DFT results

## TiGe (#63), same cell size and shape as ZrGe
MACE-MPA-0 (machine-learned potential) results
remark: without LO-TO splitting
ω_max(Γ): 186 1/cm

## ordered In0.5Ga0.5Te (#140), -1.5% axial strain in the [100] direction
BEEF-vdW results
V/N: 32.5 Å^3/atom